Compound & Space group & Theory & Result & experiment \\
\hline
Tm$_3$Ir$_4$Ge$_{13}$ & Pm$\bar{3}$n & r2SCAN & DOS at the Fermi level (SOC included) 0.32 per eV per atom & - \\
Cs4P2Se9 & C2/c & r2SCAN+rVV10 & hydrostatic pressure coefficient of the energy gap -31.1 meV/GPa; calculated band-gap deformation potential dE_g/d ln V 0.45 eV; calculated dE_g^dir/d ln V 0.45 eV; bulk modulus of elasticity 14.5 GPa & - \\
Rh$_3$Pt & C2/m & r2SCAN & ΔH$_f$ -0.01 eV atom⁻¹ & - \\
Ni$_3$GaGe$_3$ & R$\bar{3}$ & r2SCAN & interband part of Im ε(ω) at a photon energy of 3 eV 12; interband part of Im ε(ω) at a photon energy of 5 eV 16 & - \\
Ba$_2$Au$_3$ZnSn$_4$ & P$\bar{4}$m2 & r2SCAN & maximum ρλ over the transport axes 40.2 ×10⁻¹⁶ Ω m² & - \\
Mn$_2$Pd$_3$Ge & C2/m & r2SCAN & Mn 3d partial density of states at the Fermi level per eV per Mn atom 0.24; Pd 4d partial density of states at the Fermi level per eV per Pd atom 0.32; Ge 4s partial density of states at the Fermi level per eV per Ge atom 0.081; Ge 4p partial density of states at the Fermi level per eV per Ge atom 0.67 & - \\
TiTe2 & R-3m & r2SCAN+rVV10 & ΔH$_f$ -0.79 eV atom⁻¹ & TiTe2 (P-3m1): formation enthalpy = -50.9 kcal/mol, or -0.736 eV/atom \\
LaPd$_3$Ga$_4$ & P4/mmm & r2SCAN & La-site V$_{zz}$ 7.50 ×10²¹ V/m²; electric field gradient asymmetry η at the lanthanum nucleus 0.00; magnitude of the La quadrupole coupling constant 37.4 MHz; frequency of the uppermost La NQR line 8.01 MHz; Ga-site V$_{zz}$ -3.22 ×10²¹ V/m²; electric field gradient asymmetry η at the gallium nucleus 0.70 & - \\